Calculated properties

periclase (MgO), point defect Ag(Mg), charge +1, spin 1, about Oh symmetry, nucleus: Mg with 6 O at 2.08 to 2.13 Å, 3.01 Å from the atom with the most spin, mean of 12 alike by HSE06 (remark: the isotropic part lacks core polarization) -> principal value of A(²⁵Mg) with the lowest magnitude 0.34 MHz, magnesium-25 hyperfine interaction along the principal axis of second-strongest coupling 0.56 MHz, largest-magnitude ²⁵Mg A-tensor eigenvalue 0.64 MHz